HSE06 hybrid DFT predicts that a defect pair of Ca on the Ga site and B on the Ga site in wurtzite GaN (P6_3mc) (charge 0, spin 1/2, about Cs symmetry, nucleus: N with 3 Ga at 1.96 Å, with the most spin) has a nitrogen-14 hyperfine interaction tensor eigenvalue closest to zero of -6.15 MHz, a ¹⁴N principal hyperfine coupling constant (middle by magnitude) of -6.26 MHz, an A(¹⁴N) principal value (largest in magnitude) of 108 MHz and a core spin-polarisation contribution to the ¹⁴N Fermi contact term of -38.8 MHz.
HSE06 hybrid DFT predicts that S on N's site next to a vacancy of N in wurtzite AlN (P63mc) (charge -1, spin 1/2, about C1 symmetry, nucleus: N with 4 Al at 1.86 to 1.97 Å, 1.97 Å from the atom with the most spin) has a nitrogen-14 hyperfine interaction tensor eigenvalue closest to zero of 27.7 MHz, a ¹⁴N principal hyperfine coupling constant (middle by magnitude) of 27.9 MHz, an A(¹⁴N) principal value (largest in magnitude) of 35.1 MHz and a core spin-polarisation contribution to the ¹⁴N Fermi contact term of -1.85 MHz.
HSE06 hybrid DFT predicts that Sc on the Si site in beta-Si3N4 (charge 0, spin 1/2, about Cs symmetry, nucleus: N with 2 Si at 1.74 Å and 1 Sc at 2.06 Å, with the most spin) has a nitrogen-14 hyperfine interaction tensor eigenvalue closest to zero of -11.1 MHz, a ¹⁴N principal hyperfine coupling constant (middle by magnitude) of -11.5 MHz, an A(¹⁴N) principal value (largest in magnitude) of 88.9 MHz and a core spin-polarisation contribution to the ¹⁴N Fermi contact term of -33.1 MHz.
HSE06 hybrid DFT predicts that a defect pair of a B vacancy and antisite N on the B sublattice in h-BN (P6_3/mmc) (at the measured lattice, charge -2, spin 1/2, about C1 symmetry, nucleus: N with 3 N at 1.29 to 1.42 Å, part of the defect and with the most spin) has a nitrogen-14 hyperfine interaction tensor eigenvalue closest to zero of 6.58 MHz, a ¹⁴N principal hyperfine coupling constant (middle by magnitude) of 6.99 MHz, an A(¹⁴N) principal value (largest in magnitude) of 85.7 MHz and a core spin-polarisation contribution to the ¹⁴N Fermi contact term of -27.2 MHz.